According to r2SCAN+rVV10, the reaction La-O + NH3 → La-NH2 + H-O of one molecule with one La-O bond in LaAlO3 in the amorphous state (at one 2.45 Å bond picked as typical, with the attacked La bonded to 6 O, and the leaving O to 1 Al and 3 La at angles of 99°, 112° and 121° to the bond, before the molecule comes) (remark: a learned potential made the glass) has a Bader effective charge of the La being attacked of 2.16 e and a Bader charge q(O) of the leaving atom of -1.53 e.